{"compound": "Sr₂AgMg", "space_group": "P4/mmm", "method": "r2SCAN", "density of states within about 0.2 eV of the Fermi level [states/eV per atom]": 0.854, "Drude plasma energy (mean over directions) [eV]": 4.597, "Drude plasma energy (in the basal plane) [eV]": 4.719, "resistivity times mean free path, ρλ (mean over directions) [10⁻¹⁶ Ω m²]": 14.89, "resistivity times mean free path, ρλ (in the basal plane) [10⁻¹⁶ Ω m²]": 14.27, "resistivity times mean free path, ρλ (along c) [10⁻¹⁶ Ω m²]": 16.31}
{"compound": "CaAg₃B", "space_group": "P6̄m2", "system": "lattice fixed to that of CaPt₃B", "method": "LDA (VWN)", "density of states within about 0.2 eV of the Fermi level [states/eV per atom]": 0.418}